Computed values

Task: estimate the LAK + Landauer transport result for the Σ7 (321)[-111] symmetric tilt grain boundary in rock-salt ZrN (remark: the same calculation in r2SCAN missed its lab check on pure metals' clean boundaries).
Answer: RA 1.18 fΩ m², mean electron reflectance 57.2 % and areal Landauer conductance 0.4859 ×10¹⁵ S/m²

Q: What does LAK + Landauer transport give for the WSi2/TiN/WSi2 heterostructure with C11b (110) leads and a rocksalt (111) spacer that is Ti-terminated and 7 atomic planes thick (stacking sequence from the bottom, 3:7:3 surface-cell match, coherency strain at most 1%, relative azimuthal rotation of close-packed rows between neighbours 19° then 19°) (remark: the same calculation in r2SCAN missed its lab check on sharp joins of pure metals; an idealized interface; sensitive to the cell, as the crystal has few channels)?
A: The RA is 9.03 fΩ m², the mean electron reflectance is 54.4 % and the areal Landauer conductance is 0.06025 ×10¹⁵ S/m².

Q: What does r²SCAN + Landauer transport give for the Σ57 (227)[1-10] symmetric tilt grain boundary in CsCl-type RhAl (remark: this method missed its lab check on pure metals' clean boundaries; may not be converged)?
A: The RA is 2.53 fΩ m², the mean electron reflectance is 53.0 % and the areal Landauer conductance is 0.2094 ×10¹⁵ S/m².

Task: estimate the PBEsol + Landauer transport result for the W-terminated WC-type WC(0001) / hcp Ru(0001) junction (bottom-to-top order, 13:16 surface-cell match, maximum strain 1.5%, 14° twist between close-packed rows of successive crystals) (remark: the same calculation in r2SCAN missed its lab check on sharp joins of pure metals; an idealized interface).
Answer: RA 4.92 fΩ m², average electron reflection probability R from the lower WC side 40.1 %, average reflection probability R for electrons incident from the upper Ru side 92.1 % and areal Landauer conductance 0.1344 ×10¹⁵ S/m²

Q: What does PBEsol + Landauer transport give for the asymmetric Σ9 [1-10] (771)//(-5-57) tilt boundary in face-centered cubic aluminum (remark: the same calculation in r2SCAN missed its lab check)?
A: The RA is 0.385 fΩ m², the average electron reflection coefficient, incident from the (771) grain is 35.5 %, the average electron reflection coefficient, incident from the (-5-57) grain is 36.6 % and the areal Landauer conductance is 0.9367 ×10¹⁵ S/m².

Task: estimate the r²SCAN + Landauer transport result for the N-terminated rock-salt TiN(111) / L12 Al3Sc(111) junction (ordered bottom → top, 4:1 lateral supercell, strained ≤1.8%, close-packed directions in parallel) (remark: this method missed its lab check on sharp joins of pure metals; an idealized interface).
Answer: RA 2.64 fΩ m², average electron reflection probability R from the lower TiN side 80.7 %, mean electron reflection probability for incidence from the upper Al3Sc 53.6 % and areal Landauer conductance 0.2543 ×10¹⁵ S/m²

Task: estimate the PBEsol + Landauer transport result for the Σ3 (22-1)/(001)[1-10] asymmetric tilt grain boundary in CsCl-type RuAl (remark: the same calculation in r2SCAN missed its lab check on pure metals' clean boundaries).
Answer: RA 1.62 fΩ m², average electron reflection coefficient, incident from the (22-1) grain 69.5 %, average electron reflection coefficient, incident from the (001) grain 66.9 % and areal Landauer conductance 0.4211 ×10¹⁵ S/m²

Task: estimate the r²SCAN + Landauer transport result for the hcp Ru(0001) / C11b Re2Al(103) junction (ordered bottom → top, 18:6 lateral supercell, strained ≤2.8%, close-packed directions in parallel) (remark: this method missed its lab check on sharp joins of pure metals; an idealized interface; it has moments that may be an artifact; a lower structure may exist).
Answer: RA 1.54 fΩ m², mean reflection coefficient for electrons arriving from the bottom Ru layer 77.4 %, mean electron reflection probability for incidence from the upper Re2Al 38.7 % and areal Landauer conductance 0.3775 ×10¹⁵ S/m²

Q: What does r²SCAN + Landauer transport give for the CsCl-type RhAl(110) / C11b WSi2(110) junction (bottom-to-top order, 11:8 surface-cell match, maximum strain 2.1%, 13° twist between close-packed rows of successive crystals) (remark: this method missed its lab check on sharp joins of pure metals; an idealized interface; sensitive to the cell, as the crystal has few channels)?
A: The RA is 15.3 fΩ m², the average electron reflection probability R from the lower RhAl side is 88.3 %, the mean electron reflection probability for incidence from the upper WSi2 is 61.9 % and the areal Landauer conductance is 0.04895 ×10¹⁵ S/m².

Task: estimate the LAK + Landauer transport result for the Ti-terminated rock-salt TiN(111) / hcp Ru(0001) junction (bottom-to-top order, 7:9 surface-cell match, maximum strain 1.2%, 19° twist between close-packed rows of successive crystals) (remark: the same calculation in r2SCAN missed its lab check on sharp joins of pure metals; an idealized interface).
Answer: RA 0.959 fΩ m², average electron reflection probability R from the lower TiN side 53.8 %, average reflection probability R for electrons incident from the upper Ru side 64.4 % and areal Landauer conductance 0.6169 ×10¹⁵ S/m²

Task: estimate the LAK + Landauer transport result for the Σ13 (431)[-111] symmetric tilt grain boundary in fluorite CoSi2 (remark: the same calculation in r2SCAN missed its lab check on pure metals' clean boundaries).
Answer: RA 2.17 fΩ m², mean electron reflectance 63.4 % and areal Landauer conductance 0.2920 ×10¹⁵ S/m²

Q: What does PBEsol + SOC + Landauer transport give for the Σ11 (113)[1-10] symmetric tilt grain boundary in bcc Ta (remark: the same calculation in r2SCAN missed its lab check)?
A: The RA is 0.712 fΩ m², the mean electron reflectance is 55.9 % and the areal Landauer conductance is 0.7855 ×10¹⁵ S/m².